Computed values

r2SCAN gives an O atom (bonded to 2 Ga and 1 Zn; 3.58 Å from the defect) at interstitial H (charge -1; as H on metal; nearest metals Ga at 1.5 Å and In at 3.3 Å) in amorphous InGaZnO₄ with a low mass density of 4.75 g cm⁻³ (remark: not checked against measurements; a learned potential made the glass; usually not the lowest form at this charge; without the cell's charged background, about 0.2 eV higher per unit of positive charge; with the core hole its sign may differ) an initial-state O 1s core-level binding energy shift relative to the O average in the defect-free film of -0.20 eV and an O 1s BE shift (initial state only, same atom, defective minus pristine) of 0.05 eV.